First-principles data

formula; symmetry; method; remark; E_form [eV/atom]
platinum nickel silicide (PtNiSi); P3m1, No. 156; MACE-MPA-0 (machine-learned potential); -; -0.52
MgSiSb2; R3m, No. 160; DFT (r2SCAN); -; 0.03
defect chalcopyrite In2CdSe4; I-4, No. 82; PET-MAD-S 1.6 (machine-learned potential); -; -0.74
WSiC2; P63mc, No. 186; DFT-PBEsol; -; 0.31
CoHfGe2Si2; R3m, No. 160; MACE-MPA-0 (machine-learned potential); -; -0.30
titanium cobalt nickel silicide (TiCoNiSi6); Imm2, No. 44; DFT-PBE; doubtful: it includes the strain energy of another functional's geometry; -0.33
SnPbSSe; R3m, No. 160; DFT-PBEsol; -; -0.49
AgAuSn8; C222; DFT (LDA); doubtful: it includes the strain energy of another functional's geometry; -0.06